| Crystal | Theory | Distance to the nearest Ru atom (at the easiest hop's saddle) [Å] | Height above the clean surface's outermost atom (at the easiest hop's saddle) [Å] | Bader charge (at the easiest hop's saddle) [e] | Magnitude of its Hirshfeld spin moment (at the easiest hop's saddle) [μB] |
|---|---|---|---|---|---|
| isolated Rh adatom on Ru(10-10) | DFT-PBEsol | 2.33 | 1.49 | -0.17 | 0.00 |